First-principles data

PBEsol+DMFT gives tetragonal YFeIrSi2 in I-4m2 (under biaxial strain of +1% in the (001) plane) a calculated band gap of 0.00 eV.